At the optB88-vdW//rev-vdW-DF2 level, CH3NH(a) → CH3N(a) + H(a) on the Al-terminated (001) face of θ-CuAl2 (remark: the same calculation in rev-vdW-DF2 missed its lab check) shows an Ea from the adsorbed reactant of 1.12 eV.
According to DD-RSH-CAM, a F_O center in polar orthorhombic HfO2 (space group Pca21) (on the 4a site with 3 Hf + 1 O neighbours at a mean 2.21 Å) (remark: this method missed its lab check) has a trap level Et − Ev (-/+) of 6.25 eV and a trap depth Ec − Et (-/+) of 0.85 eV.
At the LAK on r²SCAN geometries level, an O atom (bonded to 1 In, 1 Ga and 1 Zn; 3.91 Å from the defect) at an O vacancy (charge 0; the missing O was bonded to 1 In, 1 Ga and 1 Zn; nearest metals Ga at 1.4 Å, In at 1.8 Å, Zn at 2.4 Å, Zn at 3.2 Å and Zn at 3.3 Å) in amorphous indium gallium zinc oxide with an atomic ratio of In:Ga:Zn = 1:1:2 (remark: such values missed their lab check; a learned potential made the glass) shows a ¹⁷O quadrupole coupling constant (C_Q) of 5.01 MHz.
At the CCSD(T)//ωB97X-D3(BJ) level, dissociative electron attachment to gas-phase CdH2 yielding CdH⁻ + H (remark: not checked against measurements) shows a thermodynamic threshold (T = 0 K) of 2.02 eV.
At the ωB97X-D3(BJ) level, the transition state of the gas-phase ligand exchange SiCl(CH3)3 + Si2H6 → SiHCl(CH3)2 + CH3SiH2SiH3 (singlet path) shows an interatomic distance R(Si-C) of the incipient bond of 2.08 Å and a Mayer's bond order for the nascent silicon-carbon bond of 0.63.
According to RPBE//rev-vdW-DF2, IrO(MeCp) adsorbed on Ir(211) (remark: the same calculation in rev-vdW-DF2 missed its lab check) has a formation energy relative to Ir(s), CH4(g), H2O(g) and H2(g) of 7.14 eV.
At the r²SCAN level, the B_Si-Na_i complex in low quartz (SiO2) (charge +1, C1 symmetry, local vibrational mode: the 4th highest of 4, in a phonon gap) (remark: its lab check passed, but had no case like this; may lie within the host's longitudinal optical band) shows an isotopic shift Δν in the harmonic approximation (¹⁰B relative to ¹¹B at the B atom of the defect) of 6.7 cm^-1.
According to B2GP-PLYP-D3(BJ)//ωB97X-D3(BJ), dissociative attachment (e + TeO → Te + O⁻, gas phase) (remark: not checked against measurements) has a thermodynamic threshold (T = 0 K) of 2.34 eV.